- Al3MgSr in I-4m2, #119, neutral vacant Sr site (Va_{Sr}), 45 atoms per supercell: HSEsol electronic DOS in a window of about ±0.4 eV centered on the Fermi energy 0.256 states/eV per atom
- Cu4ScLa in Cmmm, #65, Ni atom occupying a Cu lattice site (Ni_{Cu}), 1/16 substitution: HSE06 electronic DOS in a window of about ±0.4 eV centered on the Fermi energy 0.544 states/eV per atom
- AgCaRb2F6 in P4/mmm, #123: LDA electronic DOS in a window of about ±0.4 eV centered on the Fermi energy 0.221 states/eV per atom
- AlPd2Nb in P4/mmm, #123, neutral Nb-on-Al antisite (Nb_{Al}), 32 atoms per supercell: r2SCAN electronic DOS in a window of about ±0.4 eV centered on the Fermi energy 0.660 states/eV per atom
- Zr6BI12 in R-3, #148, neutral Zr-on-I antisite (Zr_{I}) (3-fold site), 38 atoms per supercell: HSE06 electronic DOS in a window of about ±0.4 eV centered on the Fermi energy 0.173 states/eV per atom
- AlRh3La2Si4 in P-4m2, #115, neutral vacant Rh site (Va_{Rh}) (5-fold site), 30 atoms per supercell: LAK electronic DOS in a window of about ±0.4 eV centered on the Fermi energy 0.450 states/eV per atom
- RhRu7 in P-6m2, #187, Mn atom occupying a Ru lattice site (Mn_{Ru}) (site 4 of 4), x_Mn = 14.3%: r2SCAN+rVV10 electronic DOS in a window of about ±0.4 eV centered on the Fermi energy 0.912 states/eV per atom
- SnRh5YP2 in P4/mmm, #123, Si atom occupying a Sn lattice site (Si_{Sn}), 1/4 substitution: SG4 electronic DOS in a window of about ±0.4 eV centered on the Fermi energy 0.425 states/eV per atom
- SiCo3Ge2 in P6/mmm, #191: r2SCAN+rVV10 (remark: doubtful) electronic DOS in a window of about ±0.4 eV centered on the Fermi energy 0.481 states/eV per atom
- GaAu2MgBa in I-4m2, #119, neutral Mg-on-Au antisite (Mg_{Au}), 25 atoms per supercell: r2SCAN electronic DOS in a window of about ±0.4 eV centered on the Fermi energy 0.525 states/eV per atom
- TaB in Cmcm: r2SCAN+SOC electronic DOS in a window of about ±0.4 eV centered on the Fermi energy 0.189 states/eV per atom
- BiInAuPd5 in Immm, #71: MGGAC (remark: doubtful) electronic DOS in a window of about ±0.4 eV centered on the Fermi energy 0.394 states/eV per atom
- Ca3NTe in Pm-3m, #221: AM05 electronic DOS in a window of about ±0.4 eV centered on the Fermi energy 0.459 states/eV per atom
- LaFeSn3 in I4mm, Co substituting for Fe, 1 in 5: r2SCAN electronic DOS in a window of about ±0.4 eV centered on the Fermi energy 0.533 states/eV per atom
- Ba2CaMg3 in P4/mmm, neutral B interstitial, 24-atom cell: r2SCAN electronic DOS in a window of about ±0.4 eV centered on the Fermi energy 0.883 states/eV per atom
- Cu2MgBa in R-3m, #166, Ga atom occupying a Mg lattice site (Ga_{Mg}), 1/8 substitution: optB88-vdW electronic DOS in a window of about ±0.4 eV centered on the Fermi energy 0.532 states/eV per atom